Calculated properties

We ran transition-state theory on optB88-vdW//r2SCAN+rVV10 (no better than guessing on published processes) on the initial uptake of MoCl5 after the inhibitor benzaldehyde (100 Pa; a layer with a one-molecule gap in each cell wherever it stays) on bare Mo(110) versus amorphous SiO2 with 4.1 OH per nm² (precursor at 10 Pa) (remark: r2SCAN+rVV10 missed its lab check on sticking probabilities; first steps on ideal surfaces, not a film's selectivity; one patch of a glass that a learned potential made; the slab has a lower form; this approach missed its lab check on selectivity; uptake on Mo(110) may be too high; uptake on SiO2 may be too low) and found that its log10 of the uptake rate on Mo(110) over that on SiO2 (250 °C) is 0.0, its log10 of the uptake rate on Mo(110) over that on SiO2 (400 °C) is 0.4 and its log10 of the uptake rate on Mo(110) over that on SiO2 (550 °C) is 1.0.